We ran r²SCAN on Ge3Si5C4 (Pm, No. 6) (+2.4% biaxial strain in the (100) plane, other dimensions held) (remark: doubtful) and found that its E_strain is 12.94 meV/atom.

When WMo3Se8 (P-6m2, No. 187) (+1.5% biaxial strain in the (0001) plane) is calculated with rev-vdW-DF2, the E_strain is 5.775 meV/atom and the average of the two in-plane principal stresses (tension taken as positive) is 3.057 GPa.

We ran GGA-PBEsol on wurtzite CdTe (+2% biaxial strain in the (11-20) plane) and found that its E_strain is 4.942 meV/atom and its average of the two in-plane principal stresses (tension taken as positive) is 1.259 GPa.

We ran r²SCAN on BaSrHfTiO6 (Pmmm, No. 47) (+2% biaxial strain in the (100) plane, other dimensions held) and found that its E_strain is 13.68 meV/atom and its average of the two in-plane principal stresses (tension taken as positive) is 7.812 GPa.

We ran GGA-PBE on β-PtO2 (Pnnm, No. 58) (+2.4% biaxial strain in the (001) plane, other dimensions held) and found that its E_strain is 15.58 meV/atom and its average of the two in-plane principal stresses (tension taken as positive) is 9.340 GPa.

When In4PAsSb2 (P3m1) (-1.5% biaxial strain in the (0001) plane) is calculated with GGA-PBEsol, the E_strain is 5.289 meV/atom and the average of the two in-plane principal stresses (tension taken as positive) is -1.650 GPa.

When Ba3ZrSn2O9 (P4/mmm, No. 123) (+1% uniaxial strain along [001]) is calculated with rigid-ion Morse (force field), the E_strain is 1.088 meV/atom and the uniaxial stress (+ tensile, − compressive) is 2.410 GPa.

When GeWO5 (Pmma, No. 51) (+1% uniaxial strain along [100]) is calculated with MACE-MPA-0 (machine-learned potential), the E_strain is 0.789 meV/atom and the uniaxial stress (+ tensile, − compressive) is 2.213 GPa.